Compound & Symmetry & Theory & Result \\
\hline
Cd3SiO5 & P4/nmm & r²SCAN+rVV10 & net moment 0.00 μB per atom \\
ZnSnAsP & I212121 & HSE06 & calculated least direct gap 1.14 eV; calculated band gap with spin-orbit coupling 1.07 eV \\